Simulation summary

DFT-r2SCAN gives AuSc16Mo7O48 [Fmmm] (remark: the magnetic order is undecided) a largest atomic magnetic moment of 0.06 Bohr magnetons, a saturation magnetization of 0.00 T and an absolute spin polarisation at the Fermi level of 30 %.

DFT-r2SCAN gives Ga14AlWO24 [P1] (remark: the magnetic order is undecided) a largest atomic magnetic moment of 1.36 Bohr magnetons, a saturation magnetization of 0.00 T and an energy change from FM to the most stable non-FM ordering of -1 meV per magnetic atom.

DFT-r2SCAN predicts that Zn2Mn3O8 [P4332] (remark: the magnetic order is undecided) has a largest atomic magnetic moment of 2.42 Bohr magnetons, a saturation magnetization of 0.00 T and an energy change from FM to the most stable non-FM ordering of -1.6 meV per magnetic atom.

DFT-r2SCAN gives Gd2CF2 [P-3m1] a largest atomic magnetic moment of 6.92 Bohr magnetons, a saturation magnetization of 0.00 T and an energy change from FM to the most stable non-FM ordering of -4 meV per magnetic atom.

DFT-r2SCAN gives Y3Ga3Si [Imm2] (remark: the magnetic order is undecided) a largest atomic magnetic moment of 0.12 Bohr magnetons, a saturation magnetization of 0.05 T and an absolute spin polarisation at the Fermi level of 8 %.

r2SCAN+U predicts that FeW7(P2O7)8 [P-1] has a largest atomic magnetic moment of 4.13 Bohr magnetons, a saturation magnetization of 0.09 T and an energy change from FM to the most stable non-FM ordering of -1 meV per magnetic atom.

DFT-r2SCAN predicts that Sc2FeSi2 [C2/m] has a largest atomic magnetic moment of 1.91 Bohr magnetons, a saturation magnetization of 0.00 T, an absolute spin polarisation at the Fermi level of 0.00 % and an energy change from FM to the most stable non-FM ordering of -70 meV per magnetic atom.

DFT-r2SCAN gives Sc4CoPt3 [Pmmm] a largest atomic magnetic moment of 1.63 Bohr magnetons, a saturation magnetization of 0.00 T, an absolute spin polarisation at the Fermi level of 0.00 % and an energy change from FM to the most stable non-FM ordering of -60 meV per magnetic atom.

r2SCAN+rVV10 predicts that CrSiSe3 [R-3] has a largest atomic magnetic moment of 2.91 Bohr magnetons, a saturation magnetization of 0.00 T and an energy change from FM to the most stable non-FM ordering of -5 meV per magnetic atom.

DFT-r2SCAN predicts that Li11Nb12O36 [P1] (remark: the magnetic order is undecided) has a largest atomic magnetic moment of 0.75 Bohr magnetons, a saturation magnetization of 0.02 T and an energy change from FM to the most stable non-FM ordering of 0.0 meV per magnetic atom.

DFT-r2SCAN predicts that Ti2VPd [P4/mmm] has a largest atomic magnetic moment of 1.28 Bohr magnetons, a saturation magnetization of 0.00 T, an absolute spin polarisation at the Fermi level of 0.00 % and an energy change from FM to the most stable non-FM ordering of -17 meV per magnetic atom.

DFT-r2SCAN gives gamma2-Cr5Al8 a largest atomic magnetic moment of 2.87 Bohr magnetons, a saturation magnetization of 0.11 T and an absolute spin polarisation at the Fermi level of 19 %.

r2SCAN+U gives Ni2V4O9 [P-1] a largest atomic magnetic moment of 1.66 Bohr magnetons, a saturation magnetization of 0.00 T and an energy change from FM to the most stable non-FM ordering of -18 meV per magnetic atom.

DFT-r2SCAN predicts that GdY2Ni9 [R-3m] has a largest atomic magnetic moment of 7.10 Bohr magnetons, a saturation magnetization of 0.36 T, an absolute spin polarisation at the Fermi level of 36 % and an energy change from FM to the most stable non-FM ordering of -59 meV per magnetic atom.

DFT-r2SCAN gives Fe6CoAl [R3m] a largest atomic magnetic moment of 2.83 Bohr magnetons, a saturation magnetization of 2.10 T, an absolute spin polarisation at the Fermi level of 31 % and an energy change from FM to the most stable non-FM ordering of 63 meV per magnetic atom.

r2SCAN+U predicts that NiAu2GeO4 [P2/m] has a largest atomic magnetic moment of 1.68 Bohr magnetons, a saturation magnetization of 0.00 T and an energy change from FM to the most stable non-FM ordering of -5 meV per magnetic atom.